DFT results

clean (110) surface of NiAl, reaction MoO2Cl2 → MoO2Cl* + Cl* at a full inhibitor layer of aniline (bound by aniline → C6H6N* + ½ H2; 4.3 per nm²), A = 0.92 nm², P = 10 Pa; transition-state theory on r2SCAN+rVV10 (remark: not checked against measurements; from a constrained structure, not a true saddle; other bonds change too; the inhibitors move aside, over an unknown barrier; the product can fall back, so it assumes a further step that takes 1 s; the top may be a constrained point on the way into the layer; with estimated vibrations); log10(r_net / s⁻¹) per site at 250 °C, competing reactions neglected: -11.3; log10(r_net / s⁻¹) per site at 400 °C, competing reactions neglected: -9.7; log10(r_net / s⁻¹) per site at 550 °C, competing reactions neglected: -10.4
amorphous SiO2 with 4.1 OH/nm², reaction O-H* + SiH2I2 → O-SiH2I* + HI at a full inhibitor layer of (dimethylamino)trimethylsilane (bound by SiMe3(NMe2) + H* → SiC3H9* + C2H7N; 2.8 per nm²), less one molecule per cell,, A = 1.45 nm², P = 10 Pa; transition-state theory on rev-vdW-DF2//r2SCAN+rVV10 (remark: not checked against measurements; from a constrained structure, not a true saddle; one patch of a glass that a learned potential made; the slab has a lower form; with estimated vibrations); log10(r_net / s⁻¹) per site at 250 °C, competing reactions neglected: -6.3; log10(r_net / s⁻¹) per site at 400 °C, competing reactions neglected: -5.1; log10(r_net / s⁻¹) per site at 550 °C, competing reactions neglected: -4.3
Rh(111) (clean surface), reaction MoO2Cl2 → MoOCl2* + O* at a full inhibitor layer of aniline (bound by aniline → C6H6N* + ½ H2; 3.0 per nm²), surface cell area 0.99 nm²; optB88-vdW//r2SCAN+rVV10 (remark: not checked against measurements; its electronic state is in doubt; r2SCAN+rVV10's magnetism here may be an artefact); energy of the adsorbed products relative to the separated reactants: -0.21 eV
Cu(111) (clean surface), reaction C5H9O2* → C5H9O* + O* at a full inhibitor layer of pivalic acid (bound by tBuCOOH → C5H9O2* + ½ H2; 3.4 per nm²), surface cell area 1.48 nm²; r2SCAN+rVV10 (remark: this method missed its lab check on layers' densities and losses); activation energy Ea: 1.76 eV
H-capped germanium (100)-(2×1) surface, one H on each atom of the dimers, reaction Ge-H* + MoO2Cl2 → Ge-MoO2Cl* + HCl, A = 1.28 nm², P = 10 Pa; transition-state theory on r2SCAN+rVV10 (remark: this method missed its lab check on sticking probabilities; with estimated vibrations); log10 of the prefactor of the reaction from the adsorbed state in s⁻¹ at 250 °C: 12.8; common logarithm of the forward reaction rate coefficient (per second, from the adsorbed state) at 250 °C: 2.6
W(110) (clean surface), reaction [C4H9S]* + AlMe2(OiPr) → Me* + [C4H9S]AlMe(OiPr) (AlMe2(OiPr) = isopropoxodimethylaluminium) at a full inhibitor layer of butanethiol (bound by BuSH → C4H9S* + ½ H2; 6.1 per nm²), A = 1.48 nm², P = 10 Pa; transition-state theory on rev-vdW-DF2//r2SCAN+rVV10 (remark: not checked against measurements; an inhibitor lifts off the surface, over an unknown barrier; from a constrained structure, not a true saddle; the final products' energy is unknown; with estimated vibrations); log10(r_net / s⁻¹) per site at 150 °C, competing reactions neglected: -42.4; log10(r_net / s⁻¹) per site at 250 °C, competing reactions neglected: -34.8; log10(r_net / s⁻¹) per site at 350 °C, competing reactions neglected: -29.7
W native oxide, modeled as a-WO3 with 4.1 OH/nm², reaction Mo(PhEt)2 → Mo(PhEt)* + PhEt (Mo(PhEt)2 = bis(ethylbenzene)molybdenum), A = 1.46 nm², P = 10 Pa; transition-state theory on HSE06-D3(BJ)//r2SCAN+rVV10 (remark: r2SCAN+rVV10 missed its lab check on sticking probabilities; a lower path may exist; an upper limit; from a constrained structure, not a true saddle; its electronic state is in doubt; one patch of a glass that a learned potential made; with estimated vibrations); log10 of the reaction probability at 250 °C: -2.8
amorphous Si3N4 with 4.3 NH2 and 4.3 NH per nm², reaction [C8H17O3P]H* + MoO2Cl2 → [C8H17O3P]MoO2Cl* + HCl at a full inhibitor layer of octylphosphonic acid (bound by OctPO3H2 + NH2* → PC8H18O3* + NH3; 4.3 per nm²), less one molecule per cell,, 1.16 nm² cell, gas at 10 Pa; transition-state theory on optB88-vdW//r2SCAN+rVV10 (remark: not checked against measurements; a chelated product may be lower; an unconfirmed saddle; its edge-sharing tetrahedra may be unusually reactive; one patch of a glass that a learned potential made; the reference layer relaxed to a lower form; the separated products may be too high; the slab has a lower form; with estimated vibrations); log10(r_net / s⁻¹) per site at 250 °C, competing reactions neglected: -0.6; log10(r_net / s⁻¹) per site at 400 °C, competing reactions neglected: -0.6; log10(r_net / s⁻¹) per site at 550 °C, competing reactions neglected: -0.7
Ru(0001) (clean surface), reaction Hf(NMe2)4 → C8H23HfN4* + H* (by C-H scission; Hf(NMe2)4 = tetrakis(dimethylamido)hafnium) at a full inhibitor layer of benzenethiol (bound by PhSH → C6H5S* + ½ H2; 1.9 per nm²), A = 1.57 nm², P = 10 Pa; transition-state theory on rev-vdW-DF2//r2SCAN+rVV10 (remark: not checked against measurements; the inhibitors move aside, over an unknown barrier; with estimated vibrations); Arrhenius Ea of the reaction from the adsorbed state at 250 °C: 0.55 eV; common logarithm of the forward reaction rate coefficient (per second, from the adsorbed state) at 250 °C: 3.3; log10 of the backward rate constant (s⁻¹) at 250 °C: 10.3; log10 of the reaction probability at 250 °C: -9.9
hydroxyl-covered hexagonal La2O3(0001) (OH coverage 10.0 nm⁻²), reaction [C4H9S]* + MoO2Cl2 → Cl* + [C4H9S]MoO2Cl at a full inhibitor layer of butanethiol (bound by BuSH + OH* → C4H9S* + H2O; 5.8 per nm²), A = 1.20 nm², P = 10 Pa; transition-state theory on rev-vdW-DF2//r2SCAN+rVV10 (remark: not checked against measurements; from a constrained structure, not a true saddle; the constraint may raise the top; the slab has a lower form; the surface has many forms, and lower ones may exist; with estimated vibrations); Arrhenius Ea of the reaction from the adsorbed state at 400 °C: 1.55 eV; common logarithm of the forward reaction rate coefficient (per second, from the adsorbed state) at 400 °C: -0.4; log10 of the reaction probability at 400 °C: -16.0
amorphous Al2O3 with 7.2 OH per nm², reaction O-H* + MoO2Cl2 → O-MoO2Cl* + HCl at a full inhibitor layer of (dimethylamino)dimethyl(3,3,3-trifluoropropyl)silane (bound by SiMe2(C2H4CF3)(NMe2) + H* → SiC5H10F3* + C2H7N; 1.8 per nm²), 1.11 nm² cell, gas at 10 Pa; transition-state theory on rev-vdW-DF2//r2SCAN+rVV10 (remark: not checked against measurements; from a constrained structure, not a true saddle; one patch of a glass that a learned potential made; the separated products may be too high; the slab has a lower form; with estimated vibrations); log10(r_net / s⁻¹) per site at 250 °C, competing reactions neglected: -8.2; log10(r_net / s⁻¹) per site at 400 °C, competing reactions neglected: -6.8; log10(r_net / s⁻¹) per site at 550 °C, competing reactions neglected: -5.9
TiN(111) with the next layer's N sites all occupied by O, H on one in three O, and the product of MoOF4 reacting at O-H* to give O-MoOF3* and HF, reaction MoOF3* + H2 → MoHF3(OH)*, surface cell area 0.93 nm²; rev-vdW-DF2//r2SCAN+rVV10 (remark: not checked against measurements); activation barrier from the adsorbed state: 1.70 eV; apparent barrier (transition state vs. separated reactants): 1.59 eV; reaction energy with the products still adsorbed and the surface annealed, referenced to the separated reactants: 0.88 eV
H-passivated Si(110) with a single H bonded to every outermost Si atom, GeCl4 adsorbed, surface cell area 1.25 nm²; rev-vdW-DF2//r2SCAN+rVV10 (remark: not checked against measurements); molecular adsorption energy (negative if bound): -0.31 eV
amorphous HfO2 with 6.7 OH/nm², (cyclopentadienyl)tris(dimethylamido)hafnium adsorbed on a full inhibitor layer of 1-hexyne (bound by BuCCH + OH* → C6H9* + H2O; 5.0 per nm²), less one molecule per cell,, surface cell area 1.19 nm²; r2SCAN+rVV10 (remark: one patch of a glass that a learned potential made); min. d(H···H) between adsorbate and inhibitor: 2.05 Å; vertical position of the precursor's Hf atom relative to the topmost non-hydrogen atom of the unperturbed layer, positive above: 0.7 Å; Bader net charge of the adsorbate: 0.01 e
amorphous TiO2 surface with 4.1 OH groups per nm² after chemisorption of Mo(C6H6)2 as Mo(C6H6)* with elimination of C6H6, reaction Mo(C6H6)* + H2 → MoH(C6H6·H)*, surface cell area 1.46 nm²; r2SCAN+rVV10 (remark: one patch of a glass that a learned potential made; the precursor's own reaction is doubtful; the reference surface relaxed to a lower form); dTS(H–C) of the bond formed in the reaction: 1.34 Å; dTS(Mo–H) of the bond formed in the reaction: 1.75 Å; H-H separation in the transition state, bond broken in the reaction: 2.07 Å; minimum possible magnitude of the transition state's imaginary frequency: 84 cm-1
bare cubic TaN(100), distorted, inhibitor layer of acetic acid (bound by AcOH → C2H3O2* + ½ H2), 1.54 nm² cell; rev-vdW-DF2//r2SCAN+rVV10 (remark: r2SCAN+rVV10 missed its lab check on layers' densities and losses; its electronic state is in doubt; r2SCAN+rVV10's magnetism here may be an artefact); reaction energy per newly adsorbed molecule as the surface density rises from 0 to 0.6 molecules/nm²: -3.00 eV
Si0.5Ge0.5(100) surface with each dimer's Si bearing OH and its Ge bearing H, on alternate sides of the dimer row, reaction O-H* + MoO2Cl2 → O-MoOCl2(OH)*, A = 1.22 nm², P = 10 Pa; transition-state theory on r2SCAN+rVV10 (remark: this method missed its lab check on sticking probabilities; a lower, reacted state exists; one random arrangement of the alloy; the product can fall back, so it assumes a further step that takes 1 s; with estimated vibrations); log10(r_net / s⁻¹) per site at 150 °C, competing reactions neglected: -2.2; log10(r_net / s⁻¹) per site at 250 °C, competing reactions neglected: -4.4; log10(r_net / s⁻¹) per site at 350 °C, competing reactions neglected: -6.0; log10(r_net / s⁻¹) per site at 450 °C, competing reactions neglected: -7.1
Cu2O(100) with 5.6 bridging OH per nm² (a model of copper's native oxide), carrying the product of O-H* + Mo(MeCp)(CO)2(NO) → O-Mo(CO)2(NO)* + MeCpH, H2 adsorbed, surface cell area 1.43 nm²; rev-vdW-DF2//r2SCAN+rVV10 (remark: not checked against measurements); molecular adsorption energy (negative if bound): -0.08 eV
4H-SiC(0001) surface with each outermost Si atom capped by a single H, reaction Si-H* + Ru(PhEt)(Et-chd) → Si-Ru(PhEt)(Et-chd·H)* (Ru(PhEt)(Et-chd) = (1-ethyl-1,4-cyclohexadiene)(ethylbenzene)ruthenium), surface cell area 0.98 nm²; rev-vdW-DF2//r2SCAN+rVV10 (remark: not checked against measurements; on the hexagonally stacked one of this polytype's two terraces); reaction energy with the products still adsorbed and the surface annealed, referenced to the separated reactants: 0.66 eV
bare Pt(111), reaction Ru(EtCp)(NC4H4) → C11H12NRu* + H* (by C-H scission; Ru(EtCp)(NC4H4) = (ethylcyclopentadienyl)(pyrrolyl)ruthenium), 1.07 nm² cell; r2SCAN+rVV10 (remark: not checked against measurements; its electronic state is in doubt); reaction energy with the products still adsorbed and the surface annealed, referenced to the separated reactants: -3.06 eV
Mo(110) with a (2×1) overlayer of 0.5 ML O in threefold hollow sites, tetrakis(dimethylamido)hafnium adsorbed on a full inhibitor layer of (dimethylamino)trimethylsilane (bound by SiMe3(NMe2) → SiC3H9* + C2H6N*; 1.1 per nm²), surface cell area 1.82 nm²; transition-state theory on rev-vdW-DF2//r2SCAN+rVV10 (remark: not checked against measurements; it binds more strongly between the inhibitors; rates may be too high at low temperature; with estimated vibrations); log10(k_des/s⁻¹) for molecular desorption at 150 °C: 11.7
bare Ir(111), reaction MoF6 → MoF5* + F*, 1.02 nm² cell; RPBE//r2SCAN+rVV10 (remark: not checked against measurements; the product is barely a minimum); energy of the adsorbed products relative to the separated reactants: 1.20 eV
amorphous MoO3 with 4.1 OH per nm² (a model of molybdenum's native oxide), reaction O-H* + Ru(EtCp)2 → O-Ru(EtCp)* + EtCpH (Ru(EtCp)2 = bis(ethylcyclopentadienyl)ruthenium) at a full inhibitor layer of 3-hexyne (bound by hexyne + H* → C6H11*; 2.7 per nm²), 1.46 nm² cell; r2SCAN+rVV10 (remark: not checked against measurements; one patch of a glass that a learned potential made); reaction energy between isolated reactants and isolated products: 1.76 eV
H-terminated Si0.5Ge0.5(100)-(2×1) with each dimer atom singly H-capped vs. non-crystalline SiO2 with 4.1 OH per nm², initial uptake of (tert-butyl)phosphine with no inhibitor, precursor partial pressure 10 Pa; transition-state theory on optB88-vdW//r2SCAN+rVV10 (no better than guessing on published processes) (remark: r2SCAN+rVV10 missed its lab check on sticking probabilities; first steps on ideal surfaces, not a film's selectivity; one patch of a glass that a learned potential made; the limits are for a further step that takes 1 s or no time; the slab has a lower form; this approach missed its lab check on selectivity; uptake on SiO2 may be too low); lower limit of the log10 uptake rate ratio (H-terminated SiGe to SiO2) at 400 °C: 3.6; lower limit of the log10 uptake rate ratio (H-terminated SiGe to SiO2) at 500 °C: 2.5; lower limit of the log10 uptake rate ratio (H-terminated SiGe to SiO2) at 600 °C: 3.3; upper bound on log10 of the uptake rate ratio of H-terminated SiGe to SiO2 at 400 °C: 11.2; upper bound on log10 of the uptake rate ratio of H-terminated SiGe to SiO2 at 500 °C: 9.9; upper bound on log10 of the uptake rate ratio of H-terminated SiGe to SiO2 at 600 °C: 8.9